Computed values

crystal	space group	case	theory	surface energy σ [J/m²]
tetragonal palladium monosulfide	-	(110) surface plane	r2SCAN	0.99
BaCaGdNbO₆	No. 16	(100) surface plane	r2SCAN	1.01
KCa₂Si₃O₈(OH)	No. 2	(011) surface plane	r2SCAN	0.79
ordered Ba₀.₅Sr₀.₅TiO₃	No. 107	(110) surface plane	r2SCAN	1.16